* ordered Mg$_{0.5}$Zn$_{0.5}$Se (#115), potassium interstitial defect, chemically ordered alloy: DD-RSH-CAM (remark: this charge state isn't settled) d$_{NN}$(K–Se) at q = -1 2.87 Å
* orthorhombic Sb$_{2}$Se$_{3}$, potassium interstitial defect: HSE06 (remark: this charge state isn't settled) d$_{NN}$(K–Se) at q = -1 3.01 Å